Formula & Case & Method & Remark & a$_{iso}$(²⁷Al) [MHz] & b(²⁷Al) = (A$_∥$ − A$_{iso}$)/2 [MHz] \\
\hline
w-AlN & calcium-on-aluminum substitution adjacent to a calcium-on-aluminum substitution, charge +1, spin 3/2, about C1 symmetry, nucleus: Al with 4 N at 1.85 to 1.90 Å, 3.54 Å from the atom with the most spin & HSE06 & the ground state is unsure; the isotropic part lacks core polarization & -9.90 & 0.27 \\
α-Al$_2$O$_3$ & fluorine-on-oxygen substitution adjacent to a chlorine-on-oxygen substitution, charge -1, spin 1/2, about C1 symmetry, nucleus: Al with 5 O at 1.83 to 2.23 Å, 2.44 Å from the atom with the most spin & r²SCAN on HSE06 geometries & this charge is never the stable one; the isotropic part lacks core polarization & 781 & 28.3 \\